Calculated properties

Pb4HfZrSn2O12 (#38) / PBE (remark: doubtful: the cell and its end members may not have kept one structure) / energy of mixing from Pb2HfSnO6 and Pb2ZrSnO6 in the Pmm2 structure: 0.034 meV/atom